Crystal & Case & Functional & Remark & ¹¹⁵In quadrupole coupling C_Q (eQV_zz/h) [MHz] & EFG asymmetry parameter η \\
\hline
amorphous InGaZnO4 (cooled at 3 K/ps) & In atom (bonded to 5 O and 1 H; to 6 O without the defect; 2.04 Å from the defect) at an O vacancy holding two H (charge +2; as one H on metal and a hydroxyl; the missing O was bonded to 2 In and 1 Ga; nearest metals Ga at 1.9 Å, In at 2.0 Å, In at 2.3 Å, Ga at 3.3 Å and Zn at 3.6 Å) & r2SCAN & such values missed their lab check, which had only other elements; a learned potential made the glass; the sign means little, as η is near 1 & -156 & 0.99 \\